DFT results

Cu3Ge in Pm-3m
functional: PET-MAD-S 1.6 (machine-learned potential)
lowest optical phonon at the zone centre (negative if imaginary): 138.3 cm⁻¹